First-principles data

H-covered Si(110), reaction Si2H6(g) + H* → Si2H5* + H2(g) (exchange with a surface group; the molecule's Si atom gives one of its own H atoms to the leaving group, and takes the surface's) at a surface Si atom, 1.25 nm² cell
functional: r²SCAN+rVV10
Si-Si internuclear distance across the new bond in the optimized product structure: 2.36 Å
length of the newly formed Si-H bond in the product: 1.48 Å

a Ga dangling bond (backed by two As and one O) with Si in place of the Ga near the interface of Al2O3 on cation-terminated In0.5Ga0.5As(001), 0.4 Å into the In0.5Ga0.5As from interface 1, the upper cation-terminated (001) face of In0.5Ga0.5As against Al2O3
functional: HISS
remark: one site in one model; one charge is only metastable; the same calculation in HSE06 missed its lab check
(0/-1) charge transition level above the VBM of In₀.₅Ga₀.₅As: 2.66 eV

clean (0001) facet of Ru, tricarbonyl(trimethylenemethane)ruthenium adsorbed on a full inhibitor layer of 3-hexyne (bound by hexyne → C6H9* + ½ H2; 3.2 per nm²), less one molecule per cell,, 1.57 nm² periodic slab, gas held at 10 Pa
functional: transition-state theory on rev-vdW-DF2//r²SCAN+rVV10
remark: not checked against measurements; with estimated vibrations
log10 of the equilibrium fractional coverage of the molecular (non-dissociated) precursor state at 250 °C, ignoring its reactions: -10.7

gaseous SnCl4(py), name: tetrachloro(pyridine)tin
functional: ωB97M-V//ωB97X-D3(BJ)
Cl 3p AO contribution to the excess-electron MO (optimized anion): 44 %
Sn 5s AO contribution to the excess-electron MO (optimized anion): 36 %
Sn 5p AO contribution to the excess-electron MO (optimized anion): 10 %
RMS radius of the excess-electron orbital in the relaxed anion: 2.4 Å